TaSiC2 (P3m1) was studied in PBE, where its lattice constant a equals 3.216 Å and its lattice constant c equals 16.59 Å.

Within PBEsol, a Ge-on-P substitution in Al3PSb2 (I-4m2) (1/5 substitution) is found to have a lattice constant a of 4.213 Å, a lattice constant c of 17.79 Å, a mean distance from the doped site to its 4 nearest neighbours of 2.516 Å and a change in volume per atom of 0.913 %.

As measured, InN (P63mc) has a density of 6.8 g/cm³ (298 K). Within r2SCAN, rock-salt indium mononitride (Fm-3m) is found to have a lattice constant a of 4.655 Å, a density of 8.482 g/cm³, a mean distance to the nearest neighbour of 2.328 Å and a mean distance from In to its 6 nearest neighbours of 2.328 Å.

Within PBE+D3(BJ), ordered In0.5Ga0.5Se0.5Te0.5 (Cm) is found to have a lattice constant a of 17.35 Å, a lattice constant b of 4.039 Å, a lattice constant c of 7.050 Å, a density of 5.346 g/cm³, a mean distance to the nearest neighbour of 2.596 Å and a β of the conventional cell of 100.3 °.

Experimentally, CaSeO4 (I41/a) has a = 5.047, c = 11.664 Å (tetragonal) and a density of 3.93 g/cm³ (tetragonal). Within PBEsol, CaSeO4 (calcium selenate) (I4_1/a) is found to have a lattice constant a of 5.051 Å, a lattice constant c of 11.60 Å, a density of 4.108 g/cm³, a mean distance to the nearest neighbour of 1.793 Å and a shortest distance between two atoms of 1.666 Å.

Ta2TiC3 (Immm) was studied in r2SCAN, where its lattice constant a equals 3.130 Å, its lattice constant b equals 4.427 Å and its lattice constant c equals 9.391 Å.

Within PBEsol, a Sn-on-Bi substitution (site 2 of 2) in Pb2Bi2Te5 (Cm) (1/8 substitution) is found to have a lattice constant a of 14.02 Å, a lattice constant b of 6.313 Å, a lattice constant c of 9.892 Å, a mean distance from the doped site to its 6 nearest neighbours of 3.109 Å and a change in volume per atom of -0.966 %.

ordered Ga0.5Al0.5P (P-4m2) was studied in PBEsol, where its lattice constant a equals 3.859 Å and its lattice constant c equals 5.450 Å.

Within r2SCAN, a C-on-N substitution (site 5 of 8) in ordered In0.375Ga0.25Al0.375N (Pm) (x_C = 12.5%) is found to have a lattice constant a of 5.806 Å, a lattice constant b of 3.243 Å, a lattice constant c of 10.80 Å, a mean distance from the doped site to its 4 nearest neighbours of 2.053 Å and a change in volume per atom of 2.008 %.

An Al-on-Sn substitution (site 2 of 6) in Sn6C5Ge (P3m1) (1/18 substitution) was studied in r2SCAN, where its lattice constant a equals 3.634 Å, its lattice constant c equals 18.34 Å, its mean distance from the doped site to its nearest neighbour equals 1.941 Å and its change in volume per atom equals -1.739 %.

Within PBEsol, ordered Ga1.5Al0.5O3 (R3) is found to have a lattice constant a of 4.944 Å, a lattice constant c of 13.34 Å, a density of 5.862 g/cm³, a mean distance to the nearest neighbour of 1.907 Å and a mean distance from Ga to its 6 nearest neighbours of 2.003 Å.

Si substituting for Ga in ScGaAl2O6 (R3) (1 in 4) was studied in LDA, where its lattice constant a equals 4.928 Å, its lattice constant c equals 13.24 Å, its mean distance from the doped site to its 6 nearest neighbours equals 1.842 Å and its change in volume per atom equals -0.691 %.